{"compound": "orthorhombic Hf(CN2)2 (hafnium carbodiimide)", "space_group": "Fddd, no. 70", "method": "HSE", "calculated smallest direct gap [eV]": 3.86}